Computed values

r2SCAN+rVV10 predicts that the reaction H2O(g) → OH* + H* (dissociative adsorption) at the two atoms of one dimer (bare As and bare As) on clean InAs(001) beta2(2x4) (top dimer, 2.96 nm² surface cell) (remark: this method missed its lab check on barriers; a higher saddle may lie on the way; the adsorbed state is at another site) has an E$_{a}$ from the adsorbed state of 2.75 eV.
r2SCAN+rVV10 gives the etch step (*Si)SiF3 + Br(g) → *Si• + SiBrF3(g) (Br• breaking the last Si-Si back bond; once the site has reacted with 2 F2) on F-terminated Si(100)-(2×1), one F per dimer atom (1.18 nm² surface cell) (remark: this method missed its lab check on barriers; a barrierless path may exist; semilocal DFT tends to lower or remove radicals' barriers) an E$_{a}$ from the adsorbed state of 0.31 eV.
HSE06-D3(BJ)//r2SCAN+rVV10 predicts that the reaction OH* + H2O2 → OOH* + H2O (surface group's replacement) on hydroxylated anatase TiO$_{2}$(001) with 4.7 terminal OH/nm² (1.28 nm² surface cell) (remark: not checked against measurements; a higher saddle may lie on the way) has an E$_{a}$ from the adsorbed state of 0.91 eV, a transition state energy with respect to the isolated reactants of 0.08 eV, a reverse reaction barrier relative to the adsorbed product state of 0.51 eV and a max(E$_{j}$ − E$_{i}$) over all states i and later states j of the reaction path, including the desorbed state of 0.94 eV.
rev-vdW-DF2//r2SCAN+rVV10 predicts that the etch step (*Ge)(*GeH)2Ge(CH3) + HF(g) → (*Ge)(*GeH)GeF(CH3) + *GeH2 (HF breaking the Ge-Ge chain bond) on H-terminated Ge(110) (one H per surface Ge atom) (1.36 nm² surface cell) (remark: r2SCAN+rVV10 missed its lab check on barriers) has an E$_{a}$ (from the adsorbed state) of 1.96 eV, a barrier height relative to the separated reactants of 1.77 eV and a reverse activation barrier of 1.00 eV.
rev-vdW-DF2//r2SCAN+rVV10 gives the reaction N-H* + BCl3 → N-BCl2* + HCl (first ligand exchange) on SiO$_{2}$(101) (α-cristobalite, 4.9 NH$_{2}$/nm²) (1.63 nm² supercell) (remark: r2SCAN+rVV10 missed its lab check on barriers; the surface is metastable, as it has a lower form) an activation energy E$_{a}$ measured from the adsorbed state of 0.63 eV, an E$_{TS}$ relative to the separated reactants of -0.90 eV, a reverse barrier height measured from the adsorbed product state of 0.17 eV and an overall barrier E$_{b}$ (biggest climb from any state to a downstream state, up to and including desorption) of 1.00 eV.
r2SCAN+rVV10 gives the reaction H2O(g) + H* → OH* + H2(g) (exchange with a surface group; the molecule's H atom bonds to the surface group's H atom, and the rest of the molecule stays on the surface) at a surface In atom on otherwise clean InN(10$\bar{1}$0) surface (1.61 nm² surface cell) (remark: not checked against measurements) an E$_{a}$ from the adsorbed state of 0.86 eV, a transition state energy with respect to the isolated reactants of -0.06 eV and a reverse reaction barrier relative to the adsorbed product state of 0.44 eV.
RPBE//r2SCAN+rVV10 predicts that the reaction AsH3(g) + Cl* → AsH2* + HCl(g) (exchange with a surface group; the molecule's H atom bonds to the surface group's Cl atom, and the rest of the molecule stays on the surface) at a surface In atom on otherwise clean InP(111)A-2x2 (next to an H-covered P atom, in-plane cell area 1.80 nm²) (remark: not checked against measurements; the barrier may be largely the molecule's release from another site; the saddle may be that of another motion) has an E$_{a}$ from the adsorbed state of 1.01 eV, a transition state energy with respect to the isolated reactants of 0.94 eV, a reverse reaction barrier relative to the adsorbed product state of 0.07 eV and a max(E$_{j}$ − E$_{i}$) over all states i and later states j of the reaction path, including the desorbed state of 1.01 eV.
rev-vdW-DF2//r2SCAN+rVV10 predicts that the etch step (*N)2(*NH)SiF + COF2(g) → (*N)2SiF2 + *NH(COF) (COF2 breaking the Si-N back bond (to *NH)) on amorphous Si$_{3}$N$_{4}$ with 4.3 × 10¹⁴ F/cm² and 4.3 × 10¹⁴ NH/cm² (reacting Si: initial d(Si-F) = 1.59 Å, d(Si-N) = 1.69, 1.80, 1.84 Å, 1.69 Å bond broken, 1.16 nm² supercell) (remark: r2SCAN+rVV10 missed its lab check on barriers; its edge-sharing tetrahedra may be unusually reactive; one patch of a glass that a learned potential made; one site of one small amorphous model; the path runs on past a lower adduct; the surface is metastable, as it has a lower form) has an E$_{a}$ (from the adsorbed state) of 1.71 eV, a barrier height relative to the separated reactants of 1.37 eV, a reverse barrier from an intermediate of 0.94 eV and a ΔE‡_overall (maximum of E$_{j}$ − E$_{i}$ with state j after state i) of 1.71 eV.
RPBE//r2SCAN+rVV10 gives the reaction Ge2H6(g) + H* → GeH3* + GeH4(g) (exchange with a surface group; the molecule's Ge atom gives one of its own H atoms to the leaving group, and takes the surface's) at a surface Sn atom next to Ge on hydrogen-covered germanium (001) 2×1 surface (2.56 nm² surface cell) (remark: not checked against measurements; a lower path may exist) an E$_{a}$ from the adsorbed state of 1.24 eV, a transition state energy with respect to the isolated reactants of 1.58 eV and a max(E$_{j}$ − E$_{i}$) over all states i and later states j of the reaction path, including the desorbed state of 1.58 eV.
RPBE//r2SCAN+rVV10 gives the reaction O-H* + V(NMe2)4 → O-V(NMe2)3* + HNMe2 (first ligand exchange) on hydroxylated α-Al$_{2}$O$_{3}$(0001) with 15.3 bridging OH/nm² (1.37 nm² surface cell) (remark: r2SCAN+rVV10 missed its lab check on barriers) an E$_{a}$ from the adsorbed state of 2.27 eV, a transition state energy with respect to the isolated reactants of 2.77 eV, a reverse reaction barrier relative to the adsorbed product state of 1.80 eV and a max(E$_{j}$ − E$_{i}$) over all states i and later states j of the reaction path, including the desorbed state of 2.77 eV.
r2SCAN+rVV10 predicts that the reaction BCl3 → BCl2* + Cl* (dissociative adsorption) on bare TiN(100) (1.16 nm² cell) (remark: this method missed its lab check on barriers) has an E$_{a}$ from the adsorbed state of 0.12 eV, a transition state energy with respect to the isolated reactants of -2.31 eV, a barrier for the reverse reaction of 0.07 eV and an overall barrier height, largest energy difference between any state and a later, higher one of 0.12 eV.
HSE06-D3(BJ)//r2SCAN+rVV10 predicts that the reaction C(CH3)3* → H* + CH2C(CH3)2(g) (β-hydride elimination; the group's β H atom goes to the Ga atom that bore the alkyl) at a threefold atom at the trench's edge and the dimer atom that it bears (Ga-C(CH3)3 and bare As) on otherwise bare β2(2×4)-reconstructed GaAs(001) surface (2.55 nm² surface cell) (remark: not checked against measurements) has a forward activation energy of 1.60 eV, a reverse reaction barrier relative to the adsorbed product state of 0.63 eV and a max(E$_{j}$ − E$_{i}$) over all states i and later states j of the reaction path, including the desorbed state of 1.60 eV.